Simulation summary

3C-gallium(III) phosphide, Pd atom occupying a Ga lattice site (Pd_Ga), ground-state structure at each charge state q / DFT-HSE06 (remark: the spin is unsure; not checked against measurements) / isotropic principal value of the elastic dipole (positive if it expands the crystal) (charge 0): -0.4 eV